Computed values

According to HSE, InBiO4 in P2/c, monoclinic has a magnetic moment of 0.00 μB/atom.

At the r2SCAN+rVV10 level, AlGaSrTe4 in P4/nbm, tetragonal shows a magnetic moment of 0.00 μB/atom.

At the r²SCAN level, Mo3GdBaKO12 in C2, monoclinic (remark: the magnetic order is undecided) shows a magnetic moment of 0.00 μB/atom.

At the r²SCAN level, Bi2AgY in P4/nmm, tetragonal shows a magnetic moment of 0.00 μB/atom.